Calculated properties

r2SCAN meta-GGA run on Na₂ZnGeS₄ in I-4, no. 82 finished: energy of formation = -0.99 eV/atom
r2SCAN meta-GGA run on K₂CuTaO₄ in P4/mmm, no. 123, (100) slab finished: ionization energy = 3.03 eV
HSE06 hybrid DFT run on Li₂SrSiO₄ in P3₁21, no. 152 finished: volume = 11.3 Å³/atom
RPBE run on C49 TiSi₂ finished: adsorption energy of H by RPBE = -0.14 eV, adsorption energy of Cl by RPBE = -1.24 eV, adsorption energy of H less that of Cl by RPBE = 1.10 eV
band alignment (HSE06, as a correction to r2SCAN+rVV10) run on Rb2HgCl2F2 in I4/mmm, (001) surface finished: limiting barrier from GaAs by HSE06 = 0.40 eV, barrier for holes from GaAs by HSE06 at the most stable face = 1.74 eV, barrier for electrons from GaAs by HSE06 at the most stable face = 0.40 eV
r2SCAN meta-GGA run on Zn₂InPN₄ in Pc, no. 7, (010) slab finished: ionization energy = 4.93 eV
r2SCAN meta-GGA run on BaZrTeO₆ in P-31c, no. 163 finished: net moment = 0.00 μB/atom
r2SCAN meta-GGA run on LaMg3Ru in Pnma finished: volume = 23.3 Å³/atom
r2SCAN meta-GGA run on LuGaO₃ in P6₃cm, no. 185 finished: energy of formation = -2.99 eV/atom
r2SCAN meta-GGA run on Pb₃GeO₅ in P2₁, no. 4, neutral V(O) finished: change of the net moment by a vacancy = 0.00 μB
r2SCAN+rVV10 run on La₄Bi₂O in I4/mmm, no. 139 finished: shear modulus = 30 GPa, Young's modulus = 78 GPa
DD-r2SCANH run on Li₂C₂H₂N₁₀·3H₂O in P-1, no. 2 finished: calculated band gap = 7.37 eV
r2SCAN meta-GGA run on NdHf₄N₆ in Cmcm, no. 63 finished: shear modulus = 139 GPa, Young's modulus = 346 GPa
HSE06 hybrid DFT run on orthorhombic BaBr₂ finished: calculated band gap = 5.43 eV
r2SCAN+rVV10 run on Ag₂SnSe₂S in Cmc2₁, no. 36, (100) slab finished: surface energy = 0.25 J/m2
HSE06 with spin-orbit coupling where it matters, over all directions run on Zn₃Mo₂O₉ in P2₁/m, no. 11 finished: mean electron mass = 5.03 m_e
DFT (PBEsol) run on TiW3 in Fm-3m finished: shear modulus = 92 GPa, Young's modulus = 248 GPa
r2SCAN meta-GGA run on Mg₅Pd₆Bi in Cmmm, no. 65 finished: shear modulus = 23 GPa, Young's modulus = 65 GPa
r2SCAN meta-GGA run on NbW4 in R-3m finished: energy of formation = -0.05 eV/atom
r2SCAN meta-GGA run on Sc₂NiAl₈ in P4/mmm, no. 123, (113) slab, spin-restricted finished: surface energy = 1.39 J/m2
r2SCAN meta-GGA run on YF₃ in P-3c1, no. 165 finished: net moment = 0.00 μB/atom
HSE06, as a correction to r2SCAN+rVV10 run on ScIn₃S₆ in R3, no. 146, (11-20) slab (remark: about 0.6 eV less on a face of like energy; a learned potential puts a cut that couldn't be used 0.32 J/m² lower) finished: ionisation energy by HSE06 = 7.30 eV, electron affinity by HSE06 = 4.92 eV
r2SCAN meta-GGA run on rock-salt SnAs (remark: with spin-orbit coupling) finished: energy above competing phases = 33 meV/atom
r2SCAN meta-GGA run on InAlTe₃ in Cc, no. 9 finished: energy of formation = -0.50 eV/atom